Simulation summary

Calculations on ZnCdSSe [#26] with DFT (PBEsol) yield a volume of 23 Å³ per atom.
Calculations on Ga2SiSe [#122] (under biaxial strain of -0.5% in the (100) plane) with DFT (PBEsol) yield an energy relative to the unstrained cell of 0.333 meV/atom and a mean in-plane stress, positive in tension of -0.468 GPa.